Formula	Space group	Method	Result
Fe4CoPdNi2	I4mm	r²SCAN	c13 166.0 GPa; c33 267.9 GPa; c44 95.50 GPa; max. atomic spin moment m_s 3.102 Bohr magnetons; ν_H 0.349; longitudinal acoustic velocity (polycrystalline average) 5.455 km s⁻¹
rhombohedral K2InTiCl6	R-3, no. 148	GGA-PBEsol	c13 12.97 GPa; c33 19.48 GPa; c44 5.37 GPa; largest normal-mode wavenumber at the simulation cell's Brillouin-zone center 274.6 cm-1; max. atomic spin moment m_s 0.833 Bohr magnetons; ν_H 0.380
trigonal MgCd3SeTe3	P3m1, no. 156	GGA-PBEsol	c13 29.30 GPa; c33 68.48 GPa; c44 10.85 GPa; ν_H 0.359; longitudinal acoustic velocity (polycrystalline average) 3.345 km s⁻¹; polycrystalline shear wave velocity 1.569 km s⁻¹
hexagonal MgFe2	P63/mmc, no. 194	GGA-PBEsol	c13 -15.51 GPa; c33 126.6 GPa; c44 64.89 GPa; max. atomic spin moment m_s 1.760 Bohr magnetons; ν_H 0.010; longitudinal acoustic velocity (polycrystalline average) 5.088 km s⁻¹